When CuIn2SbSe2 (I-4m2, #119) (lattice parameters set to CuIn2AsSe2 values) is calculated with PBEsol, the lowest zone-centre optic mode frequency (negative when imaginary) is 14.98 cm^-1.

We ran r2SCAN+D3(BJ)-ATM on wurtzite MgTe and found that its lowest zone-centre optic mode frequency (negative when imaginary) is 40.51 cm^-1, its average high-frequency dielectric constant is 4.960, its long-wavelength refractive index n_∞ averaged over polarisation directions is 2.227 and its signed birefringence (n_ε − n_ω) is 0.022.

We ran SOGGA on CaPdLiZn (R3m) and found that its V/N is 19.7 Å^3/atom.

We ran HISS+SOC on W4S5Se3 (P3m1, #156) (pressure: 1 GPa) and found that its calculated lowest direct band-gap energy E_dir is 0.739 eV.

We ran r2SCAN on indium aluminum phosphide (InAl5P6) (C222, #21) and found that its formation enthalpy is -0.68 eV/atom.

We ran optB88-vdW on K5AgO2Po (P4/mmm, #123) and found that its V/N is 30.4 Å^3/atom.

When β-NiMn (+3% strain applied along the [111] axis) is calculated with HISS, the calculated E_g is 0.00 eV. In the lab, unstrained NiMn (L1_0, P4/mmm) shows a band gap of 0 eV (a metal, no gap).

We ran r2SCAN on CrSbF6 (R-3, #148) (lattice parameters set to MoSbF6 values) (remark: without LO-TO splitting) and found that its maximum zone-center phonon frequency (no LO-TO splitting) is 560 cm^-1.

We ran PET-MAD-S 1.6 (machine-learned potential) on In2GaAsPSb (Cm) (+3.38% shear strain between [100] and [010]) (remark: without LO-TO splitting) and found that its maximum zone-center phonon frequency (no LO-TO splitting) is 334 cm^-1.

When Ba3Ca3Bi2SbH3 (R32, #155) (pressure: 2 GPa) is calculated with r2SCAN, the calculated lowest direct band-gap energy E_dir is 0.996 eV.

We ran r2SCAN+D4 on sodium strontium aluminum hydride (NaSrAlH6) (F-43m, #216) and found that its lowest zone-centre optic mode frequency (negative when imaginary) is 128.7 cm^-1, its average high-frequency dielectric constant is 3.590, its long-wavelength refractive index n_∞ averaged over polarisation directions is 1.895 and its signed birefringence (n_ε − n_ω) is 0.000.

We ran optPBE-vdW on the Co-In-Cu compound CoIn2Cu (P4/mmm, #123) (remark: not the ground state) and found that its formation enthalpy is 0.16 eV/atom.